Calculated properties

At the r²SCAN level, monoclinic cobalt selenide CoSe2 [C2/m, monoclinic] shows a net magnetic moment μ of 0.00 Bohr magnetons per atom. At the r2SCAN+rVV10 level, rhombohedral barium cerium vanadium sulfide Ba3CeVS6 [R-3c, rhombohedral] shows a net magnetic moment μ of 0.27 Bohr magnetons per atom. According to r2SCAN+U+rVV10, monoclinic GeV2I6 [C2/m, monoclinic] has a net magnetic moment μ of 0.67 Bohr magnetons per atom. According to r²SCAN, monoclinic Ca8AuSn2 intermetallic [C2/m, monoclinic] has a net magnetic moment μ of 0.09 Bohr magnetons per atom. According to r²SCAN, HfMn8Al3 [P3m1] has a net magnetic moment μ of 0.00 Bohr magnetons per atom. At the r²SCAN level, Sc6Cu2Au [Immm] shows a net magnetic moment μ of 0.07 Bohr magnetons per atom. According to r²SCAN, trigonal strontium bismuth rhodium oxide SrBiRhO6 [P-31c, trigonal] has a net magnetic moment μ of 0.00 Bohr magnetons per atom. According to r²SCAN, hexagonal calcium nickel rhodium carbide CaNi3RhC [P6/mmm, hexagonal] has a net magnetic moment μ of 0.00 Bohr magnetons per atom. According to r2SCAN+U+rVV10, MgCoCl4·8H2O [P-1] has a net magnetic moment μ of 0.00 Bohr magnetons per atom. At the r²SCAN level, orthorhombic NbV14W intermetallic [Cmmm, orthorhombic] shows a net magnetic moment μ of 0.00 Bohr magnetons per atom. According to r2SCAN+U, monoclinic barium lanthanum cobalt oxide Ba2La2Co4O11 [P2/m, monoclinic] has a net magnetic moment μ of 0.00 Bohr magnetons per atom. According to r²SCAN, trigonal barium neptunium niobium oxide Ba3NpNb2O9 [P-3m1, trigonal] has a net magnetic moment μ of 0.00 Bohr magnetons per atom.